CHfNTa (P3m1) was studied in r2SCAN, where its V/N equals 11.4 Å^3/atom.
CN₂Sn (R3̄m) was studied in LDA, where its V/N equals 15.3 Å^3/atom.